DFT (r2SCAN) gives Na<sub>5</sub>Mg<sub>6</sub>Zn<sub>4</sub>Al<sub>5</sub>S<sub>20</sub> in Pc a crystallographic density D<sub>x</sub> of 2.42 g/cc, a decomposition energy ΔE<sub>d</sub> (compound minus competing phases) of 28 meV/atom and a cohesive energy per atom of 3.85 eV atom⁻¹.
DFT (r2SCAN) predicts that orthorhombic V5CuB6 in Amm2 has a magnetization M of 0.0 Bohr magnetons per atom.